Computed values

crystal  symmetry  case  functional  distance from the Li atom to its nearest neighbour, Se (charge +1) [Å]  displacement of the Li atom from the lattice site (charge +1) [Å]  distance from the Li atom to its nearest neighbour, Se (charge 0) [Å]  displacement of the Li atom from the lattice site (charge 0) [Å]
MgZnSe2  P-4m2  Li atom occupying a Mg lattice site (LiMg), atomically ordered alloy  r2SCAN+rVV10  2.36  0.43  2.44  0.17